PbCdBr2I2 [C2/m], sheet, 4 layers / r²SCAN+D3(BJ) / orientationally averaged effective hole mass (harmonic average) 0.721 m_0
monoclinic barium titanate (BaTiO₃) [C2/m], (001) face, 12.1 Å thin film / r²SCAN+D3(BJ)-ATM / conduction band minimum below the vacuum level 2.53 eV [measured: BaTiO3 (phase not stated): electron affinity 3.82 eV (conduction band minimum relative to vacuum)]
orthorhombic ordered Ga₀.₇₅Al₀.₂₅Sb [C222₁], lead on the aluminum site (PbAl), substituted fraction x = 1/4 / WC (remark: doubtful: it includes the strain energy of another functional's geometry) / substitution energy E_sub 1.29 eV
cubic Al₈Ru₃FeTi₄ [P-43m] / vdW-DF2 (remark: doubtful: the gap is so narrow that the bands may be inverted) / average electron effective mass 0.42 m_0
tetragonal AlHf₂ [I4/mcm], (100) face, 16.9 Å thin film / MS-PBEl / density of states N(E) averaged over approximately EF ± 0.2 eV 0.936 states/eV per atom
hexagonal GaMg₂ [P6₃/mmc], (0001) face, 14.4 Å thin film / WC (remark: doubtful: it includes the strain energy of another functional's geometry) / surface formation energy 0.62 J/m2
tetragonal Pd₂NpGe₂ [I4/mmm], (100) face, 8.2 Å thin film / PBEsol / DOS spin polarization near EF 66.22 %
hexagonal AlGaSc [P-6m2], cadmium on the gallium site (CdGa), substituted fraction x = 1/12 / PET-OMAD-S (machine-learned potential) / substitution energy E_sub 0.65 eV
orthorhombic ordered MoS₀.₅Se₁.₅ [Pmm2], neutral molybdenum vacancy (VMo) (site 4 of 4), supercell of 48 atoms / GW (G0W0@r²SCAN) (remark: doubtful) / theoretical widest band gap in the vicinity of the Fermi level 0.248 eV / theoretical HOMO-LUMO gap 0.248 eV
rhombohedral VTi₃HfN₅ [R3m] / PBEsol / density of states N(E) averaged over approximately EF ± 0.4 eV 0.473 states/eV per atom
α-rubidium azide, radium on the rubidium site (RaRb), substituted fraction x = 1/8 / PBEsol / substitution energy E_sub 0.74 eV
orthorhombic Cu₂CaO₃ [Pmmn], zirconium on the calcium site (ZrCa), substituted fraction x = 1/8 / PBEsol / substitution energy E_sub -1.94 eV